{"compound": "In₃Ga₂P₃Bi₂", "space_group": "R3m", "method": "r2SCAN", "electronic DOS in a window of about ±0.2 eV centered on the Fermi energy [states/eV per atom]": 0.186, "elastic constant C11 [GPa]": 57.21, "elastic constant C12 [GPa]": 45.89, "elastic constant C13 [GPa]": 5.12, "elastic constant C33 [GPa]": 33.31, "elastic constant C44 [GPa]": -9.02}